Within DFT-HSE06, interstitial cobalt (Co_i) diffusion in o-hafnium(IV) oxide (Pca2_1, orthorhombic) (path: the lowest for long-range travel along one line, charge 0) (remark: the supercell may bias an open shell's anisotropy; a loosely converged saddle; not checked against measurements) is found to have a slope of the migration barrier with tensile biaxial strain in the (001) plane of -126 meV/% and a slope of the migration barrier with tensile strain under uniaxial stress along [100] of -63 meV/%.
Interstitial titanium (Ti_i) diffusion in cubic calcium difluoride (path: the lowest for long-range travel, charge +2) was studied in DFT-HSE06 (remark: the supercell may bias an open shell's anisotropy; not checked against measurements), where its slope of the migration barrier with tensile biaxial strain in the (001) plane (minimum over orientations) equals -154 meV/%, its slope of the migration barrier with tensile biaxial strain in the (001) plane (maximum over orientations) equals -61 meV/%, its slope of the migration barrier with tensile strain under uniaxial stress along [110] (minimum over orientations) equals -119 meV/% and its slope of the migration barrier with tensile strain under uniaxial stress along [110] (maximum over orientations) equals 59 meV/%.
Interstitial copper (Cu_i) diffusion in bixbyite scandium sesquioxide (path: the lowest for long-range travel, charge +2) was studied in DFT-r2SCAN (remark: a rival form or path lies close; the supercell may bias an open shell's anisotropy; not checked against measurements), where its slope of the migration barrier with tensile biaxial strain in the (001) plane (minimum over orientations) equals -86 meV/%, its slope of the migration barrier with tensile biaxial strain in the (001) plane (maximum over orientations) equals 32 meV/%, its slope of the migration barrier with tensile strain under uniaxial stress along [110] (minimum over orientations) equals -79 meV/% and its slope of the migration barrier with tensile strain under uniaxial stress along [110] (maximum over orientations) equals 55 meV/%.